compound	system	method	remark	result
Si0.5Ge0.5(100)-(2×1), with one H on each dimer atom	etch step (*Ge)SiF3 + HF(g) → *GeH + SiF4(g) (HF breaking the last Si-Ge back bond; once the site has reacted with 2 HF), Si site with initial d(Si–F) = 1.58, 1.59, 1.59 Å and d(Si–Ge) = 2.37 Å, 1.22 nm² supercell	r2SCAN+rVV10	not checked against measurements; one random arrangement of the alloy	E_ads before reaction (negative = bound) -0.28 eV; ΔE_rxn (separated reactants → separated products) -1.34 eV; final-state energy before desorption, relative to the separated reactants -1.63 eV; reaction energy of the product desorption step 0.29 eV
Si at the Σ11 (113)[1-10] symmetric tilt grain boundary of fcc Ir	lowest-energy interstitial site, one solute atom per 0.86 nm²	r²SCAN	this method missed its lab check	energy change on moving the solute from a substitutional site in bulk Ir to the segregation site 1.20 eV
AlH2F on the mixed aluminum/rhodium-terminated RhAl (110) surface	-	optB88-vdW//rev-vdW-DF2	the same calculation in rev-vdW-DF2 missed its lab check on binding energies	adsorption Gibbs free energy ΔG_ads(T, p) at T = 200 °C and p = 10 Pa, harmonic approximation -1.71 eV; adsorption Gibbs free energy ΔG_ads(T, p) at T = 300 °C and p = 10 Pa, harmonic approximation -1.47 eV; adsorption Gibbs free energy ΔG_ads(T, p) at T = 400 °C and p = 10 Pa, harmonic approximation -1.24 eV
cyclo-CH2CH2CH2CH2CHCH_ads at the Ru(10-15) surface	-	r2SCAN+rVV10//rev-vdW-DF2	the same calculation in rev-vdW-DF2 missed its lab check	ΔE_ads (negative for stable adsorption) -2.20 eV; E_form using CH4 gas and H2 gas as references 3.72 eV
gas-phase reaction Ag(Me-amd) + H2O → Ag(OH) + HMe-amd	Me-amd: N,N'-dimethylacetamidinato	PBE0-D3(BJ)	-	imaginary frequency of the transition state (absolute value) 546 1/cm; O···H separation in the TS structure for the bond undergoing scission 1.146 Å; Ag···N separation in the TS structure for the bond undergoing scission 2.934 Å; TS N-H bond distance (bond being made) 1.366 Å; TS Ag-O bond distance (bond being made) 2.229 Å
m-hafnium(IV) oxide	Ti-vacancy pair (Ti_Hf–V_O), charge -2, spin 1, on the O site with 4 Hf at a mean 2.20 Å, about C1 symmetry, nucleus: Hf with 6 O at 2.03 to 2.26 Å, 3.41 Å from the atom with the most spin	DD-PBE0 on HSE06 geometries	-	Voronoi atomic spin population ρ 0.020 electrons
amorphous Al2O3 with 7.2 OH per nm²	Mo(CO)6 adsorbed on a full inhibitor layer of (dimethylamino)dimethyl(octyl)silane (bound by SiMe2(nOct)(NMe2) + H* → SiC10H23* + C2H7N; 2.7 per nm²), 1.11 nm² cell	optB88-vdW//r2SCAN+rVV10	not checked against measurements; one patch of a glass that a learned potential made; the slab has a lower form	energy change on adsorption of the intact molecule (negative if bound) -1.06 eV
hydroxylated (-111) face of monoclinic-phase ZrO2 bearing 4.5 bridging OH groups per square nanometer	surface Zr atom (bonded to 6 O, and to O of the adsorbate; 1.8 Å below the adsorbate-free surface's top heavy atom) beside reacted H2O2 (split into HO2 (on Zr) and H (on O)), adsorbed at a surface density of 0.75 × 10¹⁴ per cm²	r2SCAN+rVV10	other products may be lower	distance from Zr to its nearest bonded O neighbour 2.05 Å; largest bonded Zr–O distance 2.20 Å; Zr–O bond length to the adsorbate 2.24 Å